V6PtGa [Pm-3], neutral Pt vacancy, 32-atom cell by DFT-r2SCAN -> N(E) within ~0.4 eV of E$_F$ 1.188 states/eV per atom
CaMgSb(100) surface [I4/mmm], 6.6 Å thin film by DFT-r2SCAN -> vacuum work function 3.6 eV
ordered K$_{0.25}$Na$_{0.75}$CuS [C2/m] by PET-MAD-S 1.6+D3(BJ) (machine-learned potential) -> polycrystalline shear wave velocity 2.929 km s⁻¹, Debye temperature from elastic constants 368.2 K
BaSrNCl [R3m], Pb substitutional on Sr, substitution level 1/7 by WC -> computed max. energy gap near E$_F$ 1.562 eV, computed HOMO-LUMO energy gap ΔE$_{HL}$ 1.562 eV
Ru$_5$Rh(10$\bar{1}$0) surface [R32], 6.7 Å thin film by r2SCAN+D3(BJ) (remark: doubtful: it includes the strain energy of another functional's geometry) -> surface energy 3.9 J m⁻²
Mg$_2$CdSe$_3$ [Cc], As substitutional on Se (site 2 of 3), substitution level 1/18 by DFT-HSE06 (remark: doubtful: it includes the strain energy of another functional's geometry) -> substitution energy E$_{sub}$ 2.9 eV
HfZrCu6 [R-3], (11-20) surface, 3.7 Å film by DFT-PBEsol -> N(E) within ~0.2 eV of E$_F$ 0.901 states/eV per atom
Cd$_2$HgS$_3$ [P6$_3$mc], neutral vacancy on the Cd sublattice (site 2 of 2), 36-atom supercell by r2SCAN+D3(BJ) (remark: doubtful: the moment doesn't fit the electron count, so bands are partly filled on this k-mesh) -> net μ$_{spin}$ per cell 1.043 μB, highest spin moment of any atom 0.178 μB
SrScAs(100) surface [P4/nmm], 6.4 Å thin film by DFT-PBEsol -> N(E) within ~0.2 eV of E$_F$ 0.854 states/eV per atom
MgCd$_5$Se$_4$Te$_2$ [P3m1], Bi substitutional on Se (site 3 of 4), substitution level 1/12 by r2SCAN+D4 (remark: doubtful: the moment doesn't fit the electron count, so bands are partly filled on this k-mesh) -> net μ$_{spin}$ per cell 0.717 μB, highest spin moment of any atom 0.241 μB
Pt$_2$ZnGa$_2$, film with its surfaces parallel to the (100) planes, around 14 Å in thickness, indices relative to the ordered structure's axes, outermost Ga exchanged for Sn by DFT-HSE06 -> computed E$_g$ 0.0 eV
ordered Ta$_{0.375}$Nb$_{0.625}$P [Amm2], neutral vacancy on the P sublattice (site 3 of 6), 32-atom cell, chemical potentials of the pure elements by r2SCAN+D3(BJ)-ATM -> formation energy 4.5 eV